Simulation summary

At the DFT (r2SCAN) level, Sn(PO4)F (Pnma, #62) shows a F_vib(50 K) of 86 meV/atom, a F_vib(100 K) of 85 meV/atom, a F_vib(200 K) of 76 meV/atom, a F_vib(298 K) of 61 meV/atom, a F_vib(600 K) of -17 meV/atom and a F_vib(1000 K) of -173 meV/atom.
At the DFT (r2SCAN) level, AgMnSnSe4 (Imma) shows a F_vib(50 K) of 23 meV/atom, a F_vib(100 K) of 17 meV/atom, a F_vib(200 K) of -8 meV/atom, a F_vib(298 K) of -44 meV/atom, a F_vib(600 K) of -199 meV/atom and a F_vib(1000 K) of -465 meV/atom.
At the DFT (r2SCAN) level, ordered Ba0.75Ca0.25F2 (I4/mmm, #139) shows a F_vib(50 K) of 36 meV/atom, a F_vib(100 K) of 33 meV/atom, a F_vib(200 K) of 17 meV/atom, a F_vib(298 K) of -10 meV/atom, a F_vib(600 K) of -133 meV/atom and a F_vib(1000 K) of -355 meV/atom.
At the r2SCAN+rVV10 level, Na2Cd3Br8 (C2/m) shows a F_vib(50 K) of 18 meV/atom, a F_vib(100 K) of 10 meV/atom, a F_vib(200 K) of -20 meV/atom, a F_vib(298 K) of -62 meV/atom, a F_vib(600 K) of -235 meV/atom and a F_vib(1000 K) of -524 meV/atom.
At the r2SCAN+U level, Na2CoCl4 (Pnma, #62) shows a F_vib(50 K) of 28 meV/atom, a F_vib(100 K) of 23 meV/atom, a F_vib(200 K) of 1 meV/atom, a F_vib(298 K) of -32 meV/atom, a F_vib(600 K) of -177 meV/atom and a F_vib(1000 K) of -428 meV/atom.
According to DFT (r2SCAN), purple plague (AuAl2) (Fm-3m, #225) has a F_vib(50 K) of 37 meV/atom, a F_vib(100 K) of 34 meV/atom, a F_vib(200 K) of 18 meV/atom, a F_vib(298 K) of -8 meV/atom, a F_vib(600 K) of -129 meV/atom and a F_vib(1000 K) of -350 meV/atom.
According to r2SCAN+rVV10, Ge2O3 (R-3, #148) has a F_vib(50 K) of 71 meV/atom, a F_vib(100 K) of 70 meV/atom, a F_vib(200 K) of 62 meV/atom, a F_vib(298 K) of 48 meV/atom, a F_vib(600 K) of -32 meV/atom and a F_vib(1000 K) of -193 meV/atom.
According to DFT (r2SCAN), Ruddlesden–Popper Nd2Ti2O5S2 has a F_vib(50 K) of 56 meV/atom, a F_vib(100 K) of 55 meV/atom, a F_vib(200 K) of 44 meV/atom, a F_vib(298 K) of 25 meV/atom, a F_vib(600 K) of -71 meV/atom and a F_vib(1000 K) of -255 meV/atom.
According to DFT (r2SCAN), ordered Mg0.5Hg0.5S (Pna2_1, #33) has a F_vib(50 K) of 35 meV/atom, a F_vib(100 K) of 30 meV/atom, a F_vib(200 K) of 9 meV/atom, a F_vib(298 K) of -22 meV/atom, a F_vib(600 K) of -159 meV/atom and a F_vib(1000 K) of -399 meV/atom.
According to DFT (r2SCAN), ZnSiF6 (R-3) has a F_vib(50 K) of 68 meV/atom, a F_vib(100 K) of 67 meV/atom, a F_vib(200 K) of 57 meV/atom, a F_vib(298 K) of 41 meV/atom, a F_vib(600 K) of -45 meV/atom and a F_vib(1000 K) of -213 meV/atom.
At the r2SCAN+rVV10 level, Ag2HgGeTe2Se2 (C2, #5) shows a F_vib(50 K) of 18 meV/atom, a F_vib(100 K) of 9 meV/atom, a F_vib(200 K) of -23 meV/atom, a F_vib(298 K) of -67 meV/atom, a F_vib(600 K) of -246 meV/atom and a F_vib(1000 K) of -542 meV/atom.
At the DFT (r2SCAN) level, Ba3SrRu2O9 (P-3m1) shows a F_vib(50 K) of 54 meV/atom, a F_vib(100 K) of 51 meV/atom, a F_vib(200 K) of 37 meV/atom, a F_vib(298 K) of 15 meV/atom, a F_vib(600 K) of -91 meV/atom and a F_vib(1000 K) of -289 meV/atom.